{"compound": "silicon dangling bond with C_2O back-bonds near the interface of a SiO2 layer on 3C-SiC(001)", "system": "0.7 Å into the 3C-SiC from interface 1", "method": "HISS", "remark": "one site in one model; shallow levels aren't counted", "stable charge with the Fermi level at the VBM of 3C-SiC [e]": 1, "stable charge with the Fermi level at the CBM of 3C-SiC [e]": 0.00}